crystal; space group; system; method; remark; result; experiment
PtPdSb4; P4/mmm, No. 123; -; PBEsol+DMFT; -; "maximum dynamically screened moment of a d shell in the paramagnetic state 0.006 μB; highest instantaneous on-site magnetic moment of the d electrons 0.728 μB; QP mass enhancement 1.005"; -
C10H6Se2; P-1; at 1 GPa; HSE06+D3; -; calculated E_g 2.92 eV; -
TaGe2; Pnma, No. 62; -; GGA-PBEsol; -; "DOS within ~0.4 eV of E_F 0.468 states/eV per atom; Voigt–Reuss–Hill shear modulus 101.1 GPa; E_Hill 249.6 GPa; isotropic Poisson ratio (VRH) 0.234; longitudinal sound velocity v_l (polycrystalline) 5.172 km/s; isotropic aggregate V_S 3.048 km/s"; -
NbIr2Ru; Cmcm, No. 63; -; GGA-PBEsol; -; formation enthalpy -0.50 eV atom⁻¹; -
Ga3Al2N4P; Cm, No. 8; -; SevenNet-0 (machine-learned potential); -; Debye temperature from elastic constants 522.5 K; -
Y3Ga2SnGe; Cm; -; LDA; doubtful: it includes the strain energy of another functional's geometry; formation enthalpy -0.78 eV atom⁻¹; -
CoRu2Ag; P4/mmm; on the lattice of CoRu2Cu; BLYP+SOC; -; "DOS within ~0.2 eV of E_F 1.173 states/eV per atom; largest single-site spin moment (m_max) 0.541 μB; maximum on-site orbital magnetic moment (absolute value) 0.017 μB"; -
MgPt4Zn3; I4/mmm; -; PET-OMAD-S (machine-learned potential); -; bulk modulus B 170 GPa; -
SnSi5N8; Pm, No. 6; -; LAK; doubtful: it includes the strain energy of another functional's geometry; formation enthalpy -0.93 eV atom⁻¹; -
Cs2AuBi; Cmcm, No. 63; +3% biaxial strain in the (001) plane; r²SCAN; -; V/N 46.1 Å³ per atom; -
CaZnC2O6; R-3, No. 148; -; r²SCAN; -; "softest optical mode frequency at q = 0 (negative if unstable) 132.8 cm-1; mean electronic dielectric constant ε_∞ 2.905; n_∞ (orientational average) 1.704; birefringence Δn (n_e − n_o) -0.200"; refractive index = 1.55 (minrecordite, at 589 nm, along c)
ε-Fe2N-type W2C; -; -; TASK; -; DOS within ~0.2 eV of E_F 0.521 states/eV per atom; -
Pd7In; I4/mmm, No. 139; -; GFN1-xTB (tight binding); -; bulk modulus B 135 GPa; -
V2TiReS8; Pmm2, No. 25; -; optB86b-vdW; -; magnetic moment per atom 0.09 Bohr magnetons per atom; -
BaOsF6; R-3m; at 2.5 GPa; r²SCAN+D3(BJ)-ATM; -; calculated E_g 0.62 eV; -
Cs2MgCoAg2S4; C222; -; r²SCAN; -; "largest single-site spin moment (m_max) 2.414 μB; median optical transition energy E_med 6.137 eV"; -